Crystal	Symmetry	Method	Result
Si(CN2)2	Pn-3m	DFT-r2SCAN	mean atoms-in-molecules (AIM) charge on Si 3.32 e; mean atoms-in-molecules (AIM) charge on C 2.03 e; mean atoms-in-molecules (AIM) charge on N -1.84 e
AlSiP	#160	DFT-r2SCAN	mean atoms-in-molecules (AIM) charge on Al 2.15 e; mean atoms-in-molecules (AIM) charge on Si -0.02 e; mean atoms-in-molecules (AIM) charge on P -2.12 e
KLa(NH2)4	#15	DFT-r2SCAN	mean atoms-in-molecules (AIM) charge on K 0.84 e; mean atoms-in-molecules (AIM) charge on La 2.14 e; mean atoms-in-molecules (AIM) charge on N -1.37 e; mean atoms-in-molecules (AIM) charge on H 0.31 e
K3LiCd2F9	#164	DFT-r2SCAN	mean atoms-in-molecules (AIM) charge on K 0.91 e; mean atoms-in-molecules (AIM) charge on Li 0.92 e; mean atoms-in-molecules (AIM) charge on Cd 1.57 e; mean atoms-in-molecules (AIM) charge on F -0.75 e
TlCuO	#119	DFT-r2SCAN	mean atoms-in-molecules (AIM) charge on Tl 0.61 e; mean atoms-in-molecules (AIM) charge on Cu 0.54 e; mean atoms-in-molecules (AIM) charge on O -1.15 e
Nb4ZnC2S	#187	DFT-r2SCAN	mean atoms-in-molecules (AIM) charge on Nb 1.42 e; mean atoms-in-molecules (AIM) charge on Zn -0.65 e; mean atoms-in-molecules (AIM) charge on C -1.89 e; mean atoms-in-molecules (AIM) charge on S -1.26 e
Y5SnGe2	#140	DFT-r2SCAN	mean atoms-in-molecules (AIM) charge on Y 1.42 e; mean atoms-in-molecules (AIM) charge on Sn -2.43 e; mean atoms-in-molecules (AIM) charge on Ge -2.18 e
La6WO12	#148	DFT-r2SCAN	mean atoms-in-molecules (AIM) charge on La 2.14 e; mean atoms-in-molecules (AIM) charge on W 3.14 e; mean atoms-in-molecules (AIM) charge on O -1.33 e
Co2RuIr2	#164	DFT-r2SCAN	mean atoms-in-molecules (AIM) charge on Co 0.19 e; mean atoms-in-molecules (AIM) charge on Ru 0.23 e; mean atoms-in-molecules (AIM) charge on Ir -0.31 e
Sc2Ti2O5S2	I4/mmm	DFT-r2SCAN	mean atoms-in-molecules (AIM) charge on Sc 1.98 e; mean atoms-in-molecules (AIM) charge on Ti 2.33 e; mean atoms-in-molecules (AIM) charge on O -1.24 e; mean atoms-in-molecules (AIM) charge on S -1.21 e
Tl2Ag5F12	#2	DFT-r2SCAN	mean atoms-in-molecules (AIM) charge on Tl 1.94 e; mean atoms-in-molecules (AIM) charge on Ag 0.88 e; mean atoms-in-molecules (AIM) charge on F -0.69 e
Rb2Ac2USe6	#12	r2SCAN+rVV10	mean atoms-in-molecules (AIM) charge on Rb 0.81 e; mean atoms-in-molecules (AIM) charge on Ac 2.00 e; mean atoms-in-molecules (AIM) charge on U 2.02 e; mean atoms-in-molecules (AIM) charge on Se -1.27 e
KMnCl3·2H2O	#2	r2SCAN+U	mean atoms-in-molecules (AIM) charge on K 0.88 e; mean atoms-in-molecules (AIM) charge on Mn 1.51 e; mean atoms-in-molecules (AIM) charge on O -1.26 e; mean atoms-in-molecules (AIM) charge on H 0.62 e; mean atoms-in-molecules (AIM) charge on Cl -0.78 e
YPd3Au4	#139	DFT-r2SCAN	mean atoms-in-molecules (AIM) charge on Y 1.84 e; mean atoms-in-molecules (AIM) charge on Pd -0.12 e; mean atoms-in-molecules (AIM) charge on Au -0.37 e
Ba2Ag5Au12	R-3m	DFT-r2SCAN	mean atoms-in-molecules (AIM) charge on Ba 1.40 e; mean atoms-in-molecules (AIM) charge on Ag 0.15 e; mean atoms-in-molecules (AIM) charge on Au -0.30 e
YMg2Pt9	P4/mmm	DFT-r2SCAN	mean atoms-in-molecules (AIM) charge on Y 1.79 e; mean atoms-in-molecules (AIM) charge on Mg 1.66 e; mean atoms-in-molecules (AIM) charge on Pt -0.57 e